Gd6AsO8 [P3], middle pair / PBEsol / shortest As–As distance 3.653 Å
Pb₆Sn₂Se₂AsTe₅ [Cm], distant pair / r2SCAN / shortest As–As distance 7.451 Å